Calculated properties

Calculations on the surface reaction between WCl6* and AlH3* giving WCl5* and AlH3Cl* on tungsten (110) with optB88-vdW//rev-vdW-DF2 (remark: the same calculation in rev-vdW-DF2 missed its lab check; close to its periodic image, so may depend on the cell's size; the path may rise further; only an estimate, as no saddle converged; further bonds break past the saddle) yield a ΔE‡ from the separately adsorbed reactants of 0.52 eV. Calculations on Ir(PF3)4 adsorbed on the Ir(111) surface precovered with 5.0 × 10^14 P atoms/cm² (surface cell area 1.61 nm²) with optB88-vdW//rev-vdW-DF2 (remark: the same calculation in rev-vdW-DF2 missed its lab check on clean surfaces; an adsorbed state may be short-lived; the clean surface was searched harder than the layer) yield an adsorption energy difference from the bare surface (positive if weaker) of 0.44 eV. Calculations on a substitutional indium impurity at the gallium site in AlGa7As8 (space group F-43m, no. 216) (ordered alloy, Wyckoff 24g, coordinated by 4 As at an average 2.46 Å, chemical potentials set to the elemental phases (all Δμ = 0)) with HSE (remark: not checked against measurements) yield an E_form (EF at midgap) of 0.40 eV, a favored charge state for the Fermi level at the gap center of 0.00 e and an E_f(q = 0, EF = E_VBM) of 0.40 eV. Calculations on a defect pair of a substitutional yttrium impurity at the aluminum site and a substitutional calcium impurity at the aluminum site in α-alumina (space group R-3c, no. 167) (charge -1, atom: Y with 9 O at 2.04 to 3.07 Å, part of the defect) with r²SCAN yield a net Bader charge on Y in the ground state of 2.16 e. With r2SCAN ΔSCF on r2SCAN+rVV10 geometries, we obtain for a C atom (bonded to H and 2 C, and to Si and Co of the surface) of intact adsorbed NiCp2 on bare CoSi2(111), ending in a Si-Co-Si trilayer (coverage 0.91 per nm²) (remark: its lab check passed, but had no case like this; partly dissociated, with a bond stretched by over 18%) a C 1s core-level binding energy relative to EF (calibrated against one experimental peak) of 284.41 eV. Calculations on the band of the O-H stretch of weakly hydrogen-bonded OH bonded to Si (the 2nd highest in wavenumber of 3 such; one mode per cell) at the reacting site after the step Hf-O-H* + ZrCl4 → Hf-O-ZrCl3* + HCl (earlier: HfCl4 binds at O-H and loses Cl as HCl, then H2O replaces the grafted group's Cl with OH, releasing HCl (three times)) on (101)-oriented alpha-cristobalite SiO2 with 4.9 Q3 Si-OH surface sites per nm² (cell area 1.6 nm²) with GGA-PBEsol (remark: not checked against measurements; the product may have lower forms) yield an IIR per cell (E ⊥ surface) of 210 km/mol. With ωB97M-V/C-PCM//B3LYP-D4, we obtain for the reaction of Ge(SiH3)3–SiH3 (model compound for SiGe) with HF and the H3O⁺ ion that cleaves the Ge–Si linkage in water (1 M pre-complexed etchant, +3 explicit H2O, direct reaction, no adduct formed) (remark: this method missed its lab check; a lower path may exist; ωB97M-V's barriers for Ge and SiGe are far above those from measured etch rates) an activation free energy at 25 °C (largest rise from the reactants or any earlier minimum) of 197.1 kJ mol⁻¹ and a log10 of the Eyring rate constant per bond (s⁻¹) at 25 °C and 1 M preassociated etchant of -21.7. Calculations on the gas-phase reaction Rh(acac)(cod) + H2O2 → Rh(OOH)(cod) + acacH (Hacac: acetylacetone (enol), acac: acetylacetonate, cod: 1,5-cyclooctadiene) with collision-limit rate theory on r2SCAN-D4//ωB97X-D3(BJ) (remark: the same calculation in ωB97M-V missed its lab check on rates; no saddle was found, and the real rate may be far lower; a second search found a slower path, over a saddle) yield a log10 of an upper bound on the high-pressure-limit rate coefficient in cm³ molecule⁻¹ s⁻¹ at 100 °C of -19.9, a log10 of an upper bound on the high-pressure-limit rate coefficient in cm³ molecule⁻¹ s⁻¹ at 200 °C of -17.4, a log10 of an upper bound on the high-pressure-limit rate coefficient in cm³ molecule⁻¹ s⁻¹ at 300 °C of -15.7 and a log10 of an upper bound on the high-pressure-limit rate coefficient in cm³ molecule⁻¹ s⁻¹ at 400 °C of -14.4. Calculations on a Si vacancy near the interface in a HfO2/SiO2/Si0.75Ge0.25(001) stack, Si0.75Ge0.25 strained to Si (d = 7.3 Å from interface 4 on the Si0.75Ge0.25 side, lower Si0.75Ge0.25 (001) face contacting SiO2, 1×Ge + 3×Si coordination) with r²SCAN (remark: one site in one model; shallow levels aren't counted; a nearby site is lower; a lower state of another sort isn't counted; includes a wider rearrangement of the stack) yield an energetically favoured charge state with EF at the top of the Si0.75Ge0.25 valence band of 0.00 e and an equilibrium charge state with EF at the conduction band edge of Si0.75Ge0.25 of -2 e. With r2SCAN on r2SCAN+rVV10 geometries, we obtain for a surface Si atom (bonded to Si and 2 Ge, and to C of the adsorbate; 2.0 Å below the adsorbate-free surface's top heavy atom) beside reacted AlMe3 (split into C2H6AlCl (with Cl from the slab, on Cl) and CH3 (on Si)) on (2×1)-reconstructed Si0.5Ge0.5(100) with each dimer atom capped by a single Cl (coverage 0.82 × 10¹⁴ cm⁻²) (remark: one random arrangement of the alloy; other products may be lower) a net Bader charge of the silicon atom in the ground state of 1.10 e and a Bader charge on core-ionised Si, counting the hole's positive charge of -0.20 e. With transition-state theory with Eckart tunneling on ωB97M-V//ωB97X-D3(BJ), we obtain for the exchange reaction MoOF4(g) + SiH2I2(g) → MoOF3I(g) + SiH2FI(g) (remark: not checked against measurements; part of the path wasn't followed, so the barrier may be higher) a decadic logarithm of the fraction of reactive collisions in the infinite-pressure limit at 100 °C of -12.0, a decadic logarithm of the fraction of reactive collisions in the infinite-pressure limit at 200 °C of -10.6, a decadic logarithm of the fraction of reactive collisions in the infinite-pressure limit at 300 °C of -9.7 and a decadic logarithm of the fraction of reactive collisions in the infinite-pressure limit at 400 °C of -9.0. Calculations on an O atom (bonded to 2 In and 2 Ga at 1.92 to 2.39 Å) in a-InGaO (In:Ga = 1:1) (quenched sample no. 8, free of defects) with HSE06 on r2SCAN geometries (remark: such values missed their lab check; a learned potential made the glass) yield a ¹⁷O quadrupole coupling constant (C_Q) of 2.96 MHz. Calculations on Cl migration by the interstitial mechanism in Ti2CN (space group I41/amd) (at rest Cl takes a site of C and pushes that atom out, in the fastest direction, along [001], under 1 bar each of HCl and H2, as if the solution stayed dilute and no compound formed) with r2SCAN+rVV10 + harmonic transition-state theory on rescaled r2SCAN geometries and vibrations (remark: not checked against measurements; the lowest interstitial has a host atom off its site, which may take a high barrier to reach; in the undisturbed crystal it would dissolve less, bind to vacancies much more strongly and perhaps move faster; the small cell strains the interstitial, raising its energy; the small cell strains the saddle, raising its energy; a lower path may have been missed; reaching this path from the most stable site may cost more) yield a log₁₀ of the permeability Φ (atoms m⁻¹ s⁻¹) at 100 °C of -143.0, a log₁₀ of the permeability Φ (atoms m⁻¹ s⁻¹) at 400 °C of -71.8 and a log₁₀ of the permeability Φ (atoms m⁻¹ s⁻¹) at 800 °C of -38.7. With r²SCAN, we obtain for an O atom (bonded to 4 Zn; 2.96 Å from the defect) at an O vacancy holding one H (charge -1; as H on metal; the missing O was bonded to 1 Ga and 3 Zn; nearest metals Ga at 1.7 Å, Zn at 1.9 Å, Zn at 2.1 Å, Zn at 2.3 Å and Ga at 3.5 Å) in a-GaZnO (Ga:Zn = 1:2) (remark: such values missed their lab check; a learned potential made the glass; metals trap two of the electrons, and in HSE06 such forms are almost never as stable as charge +1) a ¹⁷O quadrupole coupling constant (C_Q) of -1.04 MHz and an asymmetry ηQ of the quadrupole coupling tensor of 0.39. Calculations on Hf(cyclo[C(CH2)CHCHCHCH]) adsorbed on Hf/N-terminated HfN(100) with rev-vdW-DF2 yield a minimum bond length from adsorbed-species hafnium to surface nitrogen of 2.14 angstrom, a shortest adsorbate-surface Hf-Hf bond length of 3.08 angstrom, a minimum bond length from adsorbed-species carbon to surface hafnium of 2.56 angstrom, a maximum Hf-C bond length within the adsorbate of 2.63 angstrom and a largest C-C bond length inside the adsorbate of 1.47 angstrom. With HSE, we obtain for Ag on Si's site in 3C-SiC (space group F-43m) (3C polytype, charge -2, spin 1/2, about C3v symmetry) a total spin population on the Ag atoms of 0.19 electrons, a total spin population on the C atoms of 0.74 electrons and a total spin population on the Si atoms of 0.07 electrons. Calculations on a Ga atom (bonded to 5 O; 3.40 Å from the defect) at an O vacancy holding one H (charge +1; as H on metal; the missing O was bonded to 3 Ga; nearest metals Ga at 1.9 Å, Ga at 2.2 Å, Ga at 2.5 Å, Ga at 3.4 Å and Ga at 3.4 Å) in a-InGaO (In:Ga = 1:5) with r²SCAN (remark: such values missed their lab check; a learned potential made the glass; includes a lasting rearrangement of the glass) yield a ⁷¹Ga C_Q of 11.7 MHz and an asymmetry ηQ of the quadrupole coupling tensor of 0.26. With HSE06+D3(BJ) + transition-state theory with a kT/h prefactor, we obtain for a vacant oxygen site near the boundary between (001)-oriented SnO and its amorphous Al2O3 overlayer (1.7 Å into the amorphous Al2O3 from interface 1, total charge +1, reaction: H in the O vacancy → the vacancy + H on a nearby anion) (remark: one path at one site in one model; the products have a lower arrangement; not checked against measurements) a log10 of the backward rate constant in s⁻¹, including ZPE correction, at 125 °C of 8.4 and a log10 of the backward rate constant in s⁻¹, including ZPE correction, at 400 °C of 10.5. With r2SCAN + transition-state theory, we obtain for amorphous indium gallium zinc oxide (In:Ga:Zn = 3:1:1 in atomic ratio) with interstitial chlorine (avg. over sites) (remark: a learned potential made the glass; not checked against measurements; a lower hop is often missed; one hop doesn't show how mobile it is) a log10 ν for the lowest-barrier Cl move to another site, ν in s⁻¹, q = -1, at 100 °C of -1.6, a log10 ν for the lowest-barrier Cl move to another site, ν in s⁻¹, q = -1, at 250 °C of 2.5 and a log10 ν for the lowest-barrier Cl move to another site, ν in s⁻¹, q = -1, at 400 °C of 4.8. With HISS, we obtain for La_Si near the a-La2O3/a-SiO2 interface (2.7 Å into the amorphous SiO2 from interface 1, at a site bonded to 4 O, Fermi level at the VBM of amorphous La2O3, against double hcp La and Si) (remark: one site in one model; includes a wider rearrangement of the stack; not converged with the cell's size; a hybrid's energy for a metal is a doubtful reference; not checked against measurements) a formation energy, charge state -1 of 2.70 eV. With PBEsol on HSE06 geometries, we obtain for a defect pair of a substitutional hafnium impurity at the gallium site and a substitutional beryllium impurity at the gallium site in monoclinic gallium oxide (charge +1, spin 1/2, on the Ga site with 4 O at a mean 1.84 Å and the Ga site with 6 O at a mean 2.00 Å, about C1 symmetry, nucleus: Hf with 6 O at 2.02 to 2.13 Å, part of the defect, 4.68 Å from the atom with the most spin) (remark: the isotropic part lacks core polarization) an isotropic component of the ¹⁷⁷Hf hyperfine tensor of 0.04 MHz and a ¹⁷⁷Hf dipolar HFC A_dip (A∥ = A_iso + 2A_dip) of 0.03 MHz. With one-shot HSE06 on r2SCAN+rVV10 orbitals and geometries, we obtain for a free-standing ZrO2 slab (parent phase: tetragonal P42/nmc, orientation: (101), cation layers: 6) (Nb/N codoped, 1 Nb for Zr and 1 N for O per 45 Å² cell, cation layer 2, clean, hkl relative to a 3.6 Å × 3.6 Å × 5.2 Å cell) (remark: not checked against measurements; the k-mesh can miss a band edge) a depth of the valence band maximum below the vacuum level of the face near the dopants of 7.77 eV, an IP (far surface) of 7.78 eV, an EEA at the dopant-side face of 2.97 eV, an EEA at the face opposite the dopant side of 2.98 eV and a theoretical band gap (counting any surface states) of 4.80 eV. With GGA-PBEsol, we obtain for randomly placed Co atoms on Si sites in dicobalt silicide (space group Pnma, no. 62) (19% of Si sites or 6.2 defects per 100 total sites, initial magnetic moments parallel) (remark: any ferromagnetism of this host is weak, and may not be real) a DOS at EF of 0.86 states/(eV atom). Calculations on a substitutional manganese impurity at the aluminum site in aluminum nitride (charge -1, spin 5/2, about C3v symmetry, nucleus: N with 3 Al at 1.84 to 1.85 Å and 1 Mn at 2.06 Å, 2.06 Å from the atom with the most spin, mean of 3 alike) with PBEsol on HSE06 geometries yield an isotropic hyperfine parameter A_iso of ¹⁴N of 0.62 MHz, a ¹⁴N anisotropic hyperfine constant b (A∥ = a + 2b) of 0.28 MHz, a CQ(¹⁴N) of 0.09 MHz and a spin density integrated over the atom's Voronoi cell of 0.102 electrons.